Computed values

Task: estimate the DFT (r2SCAN) result for Ba3Ag2Sn9 (Immm).
Answer: volume 30.2 Å3/atom

Task: estimate the r2SCAN+rVV10 result for SiTe2 (#72).
Answer: volume 34.6 Å3/atom

Q: What does DFT (r2SCAN) give for ZnTi4Si7 (#119)?
A: The volume is 14.3 Å3/atom.

Task: estimate the r2SCAN+rVV10 result for Hg2AgRb3Cl8 (#164).
Answer: volume 30.6 Å3/atom